fluorine-passivated Si(100)-2×1 surface with a single F on every dimer atom, C atom (in C5H5N; bonded to H, N and C, and to Si of the surface) of reacted pyridine (inserted into a surface Si-Si bond), coverage = 0.85/nm2 / r2SCAN ΔSCF on r2SCAN+rVV10 geometries (remark: not checked against measurements; other products may be lower) / core-level C 1s binding-energy shift (relative to C bonded to H, N and C in gaseous pyridine): -0.08 eV / initial-state part of the C 1s shift (relative to C bonded to H, N and C in gaseous pyridine): 2.06 eV / final-state (screening) part of the C 1s shift (relative to C bonded to H, N and C in gaseous pyridine): -2.14 eV
adsorbate-free Ru (0001) facet, C atom (bonded to 2 H, C and Ru) of intact adsorbed RuCpEt(CO)2, coverage = 0.99/nm2 / PBEsol ΔSCF on r2SCAN+rVV10 geometries (remark: not checked against measurements; at best metastable, as a reacted form is lower) / core-level C 1s binding-energy shift (relative to C bonded to 2 H, C and Ru in gaseous RuCpEt(CO)2, after adding the adsorbate-free surface's work function): -0.83 eV
α-cristobalite SiO2 (101) with silanol number αOH = 4.9 nm⁻² (single silanols), C atom (in a molecule with no bond to the surface; bonded to 3 H and C; one of 4 alike) of intact adsorbed SiH2(NEt2)2, coverage = 0.61/nm2 / HSE06 ΔSCF on r2SCAN+rVV10 geometries (remark: not checked against measurements) / core-level C 1s binding-energy shift (relative to C bonded to 3 H and C in gaseous SiH2(NEt2)2): 0.36 eV
monoclinic hafnium(IV) oxide, O-site C complexed with Hf-site Si (C_{O}–Si_{Hf}), charge -2, on the O site with 4 Hf at 2.14 to 2.25 Å, atom: C with 1 Si at 1.84 Å and 3 Hf at 2.24 to 2.30 Å, part of the defect / HSE06 ΔSCF on r2SCAN geometries (remark: such values missed their lab check) / C 1s BE shift referenced to the C_i defect with charge +4: -11.73 eV
amorphous Al2O3 with 7.2 OH per nm², C atom (in C12H31N4W; bonded to 3 H and N; 0.9 Å above the adsorbate-free surface's top heavy atom) of reacted W(NtBu)2(NMe2)2 (turned into C12H31N4W (with H from the slab, on O)), coverage 0.45 per nm² / r2SCAN ΔSCF on r2SCAN+rVV10 geometries (remark: not checked against measurements; one small patch, and a learned potential made the glass; the surface is metastable, as it has a lower form; other products may be lower) / core-level C 1s binding-energy shift (relative to C bonded to 3 H and N in gaseous W(NtBu)2(NMe2)2): 0.67 eV / initial-state part of the C 1s shift (relative to C bonded to 3 H and N in gaseous W(NtBu)2(NMe2)2): 1.29 eV / final-state (screening) part of the C 1s shift (relative to C bonded to 3 H and N in gaseous W(NtBu)2(NMe2)2): -0.62 eV
adsorbate-free Mo (110) facet, C atom (bonded to 2 O and C, and to Mo of the surface) of intact adsorbed EtCOOH, coverage = 0.89/nm2 / RPBE ΔSCF on r2SCAN+rVV10 geometries (remark: not checked against measurements) / C 1s binding energy plus adsorbate-free surface work function, minus the 1s binding energy of C bonded to 2 O and C in gaseous propionic acid: -3.74 eV